Calculations on Cs5La12Ga18Ge10 in Pmm2 with r2SCAN+rVV10 yield a ΔEf of -0.69 eV/atom.
With r2SCAN+rVV10, we obtain for KSr2Ni5Ge5 in P4/nmm (no spin) a ΔEf of -0.44 eV/atom.
With r2SCAN meta-GGA, we obtain for Pt27Cu5 in Cmmm a ΔEf of -0.09 eV/atom.
Calculations on Na8Mg2In4SnGeTeSe4S11 in P1 with r2SCANh yield a ΔEf of -1.06 eV/atom.